Simulation summary

tetragonal Ti<sub>2</sub>CN (I4<sub>1</sub>/amd, no. 141), vacancy-mediated migration of gallium, atomically ordered alloy, impurity substituting for titanium and paired with a vacant titanium site by optB86b-vdW on r²SCAN geometries (remark: not checked against measurements; activation energies built on it missed their lab check) → migration barrier (in all three dimensions) 4.10 eV, top of the highest hop in which the guest moves (above the lowest guest-vacancy pair) 1.31 eV